First-principles data

At the optB88-vdW on rev-vdW-DF2 geometries level, an ordered monolayer of the carboxylic acid C9H18O2 (R-COOH → RCOO* + ½ H2, R = octyl) on bare Nb(110) (3.72 molecules per nm², 2 per cell) (remark: this kind of calculation missed its lab check; such changes were mostly too negative; noisy by about 0.05 eV; a carboxylate has bent over, and binds through its carbon too) shows a work function shift relative to the uncoated surface of -0.97 eV.
According to rev-vdW-DF2//r2SCAN+rVV10, the reaction Cd* + 2 F* + 2 HBr(g) → Cd vacancy + CdBr2(g) + 2 HF(g) at a top Cd atom (originally bonded to 7 F) on CdF2(111) (1.50 nm² cell) (remark: r2SCAN+rVV10 missed its lab check on which materials etch) has an overall reaction energy, normalized per atom removed of 1.76 eV.
According to r²SCAN, a Zn atom (bonded to 4 O; 2.98 Å from the defect) at interstitial H (charge -1; as H on metal; nearest metals In at 1.9 Å, In at 2.0 Å, In at 2.8 Å, Zn at 3.0 Å and In at 3.2 Å) in amorphous In-Zn-O with In:Zn = 5:1 (remark: such values missed their lab check; a learned potential made the glass; usually not the lowest form at this charge; includes a lasting rearrangement of the glass) has a ⁶⁷Zn NMR quadrupolar coupling parameter C_Q of -21.0 MHz and a quadrupole asymmetry parameter η of 0.69.
According to B3LYP-D4/C-PCM with 12 explicit outer waters, the [Pd(C3H2O4)2]²⁻ anion in water (square planar, singlet, ligand bound by 4 carboxyl O; ligand, in any protonation state: malonate) has a dav(Pd–O_carboxyl) of 2.017 Å, a number of solute–H···OH₂ hydrogen bonds to the outer waters of 0.00 and a number of H-bonds accepted by the solute from the outer waters of 11.
At the r2SCAN on HSE06 geometries level, S on N's site next to a vacancy of N in BN (F-43m) (charge +1, spin 1/2, about Cs symmetry, nucleus: B with 3 N at 1.54 to 1.66 Å and 1 B at 2.00 Å, 2.71 Å from the atom with the most spin) (remark: a lower, rearranged state exists) shows a ¹¹B quadrupolar coupling constant CQ of 0.80 MHz and a site spin magnetisation (Voronoi-cell integration) of 0.101 electrons.
At the r2SCAN+rVV10 level, one H2O molecule in amorphous Na2Si2O5 network (at rest in the deepest energy well of a single cell, centered 0.79 Å from the closest atom of the undisturbed matrix, with a closest contact of 1.51 Å between H and O) (remark: a learned potential made the glass; bonds of the glass change; for the intact gas, which may also react with the glass) shows a Bader charge q_mol of the molecule of -0.09 e, a longest intramolecular bond length of 1.025 Å, a largest atomic displacement u_max (glass atoms only) of 2.19 Å, an E_strain (glass) of 0.37 eV and a locked-in strain energy following removal of the guest species of 0.07 eV.
At the LAK on r2SCAN geometries level, an O atom (bonded to 2 Ga and 1 Zn at 1.84 to 1.99 Å) in amorphous Ga-Zn-O with Ga:Zn = 5:1 (defect-free, melt-quenched sample 4) (remark: such values missed their lab check; a learned potential made the glass) shows a ¹⁷O NMR quadrupolar coupling parameter C_Q of 5.80 MHz.
According to r2SCAN ΔSCF on r2SCAN+rVV10 geometries, an F atom (bonded to Mo; F-Mo 1.84 Å; one of 2 alike) of intact adsorbed MoF6 on bare, unpassivated (101) surface of the anatase polymorph of TiO2 (areal coverage of 0.86 per square nanometer) (remark: its lab check passed, but had no case like this; at best metastable, as a reacted form is lower) has a BE(F 1s) relative to E_vac of the surface prior to adsorption (single-line experimental calibration) of 690.31 eV.
According to r2SCAN with semicore states, a Ga atom (bonded to 4 O at 1.83 to 1.86 Å) in amorphous In-Ga-O with In:Ga = 1:2 (defect-free, melt-quenched sample 3) (remark: such values missed their lab check; a learned potential made the glass) has a ⁷¹Ga quadrupole coupling constant (C_Q) of 5.6 MHz.
According to r²SCAN, an O atom (bonded to 4 In; 2.61 Å from the defect) at an O vacancy holding two H (charge 0; as two H on metals; the missing O was bonded to 4 In; nearest metals In at 2.2 Å, In at 2.2 Å, In at 2.2 Å, In at 2.4 Å and In at 3.7 Å) in amorphous In-Ga-O with In:Ga = 3:1 (remark: not checked against measurements; a learned potential made the glass; with the core hole its sign may differ) has an O 1s binding energy shift without final-state effects, relative to the O average in the defect-free film of 0.07 eV and an initial-state O 1s core-level binding energy shift relative to the same atom in the defect-free structure of -0.06 eV.
According to r2SCAN with HSE06 band edges, palladium replacing zirconium (Pd_{Zr}) in ordered Hf0.5Zr0.5O2 (Cmmm) (remark: less sure for a partly filled d or f shell; a charge may not be stable; the host's gap may be too narrow) has a (0/-) defect level above the top of the valence band of 2.41 eV, a (0/-) defect level below the bottom of the conduction band of 2.89 eV, a (-/2-) defect level above the top of the valence band of 2.62 eV, a (-/2-) defect level below the bottom of the conduction band of 2.68 eV, a (2-/3-) defect level above the top of the valence band of 4.17 eV and a (2-/3-) defect level below the bottom of the conduction band of 1.12 eV.
At the G0W0@ωB97X-D3(BJ)//ωB97X-D3(BJ) level, gaseous MoCl(CO)5 (name: pentacarbonylchloromolybdenum) (remark: not checked against measurements) shows a binding energy of occupied level 13, counted from the highest, with levels of like energy grouped of 16.6 eV, a binding energy of occupied level 14, counted from the highest, with levels of like energy grouped of 16.8 eV, a binding energy of occupied level 15, counted from the highest, with levels of like energy grouped of 19.4 eV, a binding energy of occupied level 16, counted from the highest, with levels of like energy grouped of 19.8 eV, a binding energy of occupied level 17, counted from the highest, with levels of like energy grouped of 23.1 eV and a binding energy of occupied level 18, counted from the highest, with levels of like energy grouped of 35.5 eV.
At the r²SCAN level, fluorine in an interstitial position (F_{i}) in VC (vanadium monocarbide) (Fm-3m) (energetically most favorable site, F dislodges C and takes its place, 6 V and 4 C around F, host C moved off regular sites) (remark: run without spin, though r2SCAN would give the crystal moments) shows a minimum F-V distance of 2.17 Å, a minimum F-C distance of 2.39 Å and a distance from F to the nearest ideal C lattice site (vacant) of 0.24 Å.
According to PBEsol on HSE06 geometries, the carbon–zirconium complex (C_{N}–Zr_{Al}) in wurtzite aluminum nitride (charge +1, spin 1/2, about C3v symmetry, nucleus: Al with 3 N at 1.87 to 1.89 Å and 1 C at 1.97 Å, 1.97 Å from the atom with the most spin, mean of 3 alike) (remark: the isotropic part lacks core polarization) has an isotropic hyperfine parameter a for ²⁷Al of -18.3 MHz and a ²⁷Al dipolar hyperfine coupling b (A∥ = a_iso + 2b) of 1.51 MHz.
At the r²SCAN level, interstitial H in amorphous In-W oxide (In:W = 5:1) (charge +1, as a hydroxyl whose O is bonded to In at 2.16 Å, In at 2.20 Å, In at 2.25 Å, with the next O 1.56 Å from H) (remark: a learned potential made the glass; this method's wavenumbers just missed their lab check) shows a ν_O-H (harmonic) of 2916 1/cm, a d(O–H) of 1.005 Å and a Bader atomic charge of H of 0.65 e.
At the r²SCAN level, an excess bromine atom in a-Ta2N (in one cell, at the most stable site, with nearby atoms Ta 2.50, Ta 2.74, Ta 2.75, N 2.87, N 2.87, Ta 2.90, Ta 2.91, Ta 2.92 Å away) (remark: a most stable site has a host atom moved to another place, and a lower one may have been missed; a learned potential made the glass) shows a lowest of the three local vibrational mode (LVM) frequencies of Br in the frozen host of 125 1/cm, a frequency of the second-lowest of the three bromine vibrational modes with the host held fixed of 166 1/cm and a bromine vibrational wavenumber in the fixed host (highest of three modes) of 238 1/cm.